First-principles data

Ca3HgN (Cmcm) was studied in r²SCAN, where its net spin moment equals 0.04 μB/atom. KInSe2 (R-3m) was studied in DD-r2SCANH with spin-orbit coupling, where its minimum direct energy gap less the fundamental gap with the dielectric-dependent hybrid DD-r²SCANH equals 0.11 eV. P2Se2S (Cmc21) was studied in vdW-DF3-opt2, where its energy cost of exfoliation per unit area (ΔE_exf) equals 16.9 meV/Å^2. PbU2O4F4 (C2/m) was studied in r2SCAN+rVV10, where its net spin moment equals 0.00 μB/atom. Within GGA-PBE, La3VAs5 (P63/mcm) is found to have a density of 6.74 g/cm^3, an energy relative to competing phases of 66 meV atom⁻¹, a cohesion energy of 4.77 eV/atom and a Fermi-level density of states of 0.68 per eV per atom. Within r²SCAN, Li6Cd3As4 (P-42m) is found to have a density of 4.67 g/cm^3, an energy relative to competing phases of 152 meV atom⁻¹ and a cohesion energy of 2.37 eV/atom. Within r2SCAN+rVV10, Cs2Nb3Cl9 (C2/m) is found to have a volume per atom of 27.7 Å³/atom. Within rev-vdW-DF2, KAsSeS (P1) is found to have a density of 3.26 g/cm^3 and an energy relative to competing phases of -4 meV atom⁻¹.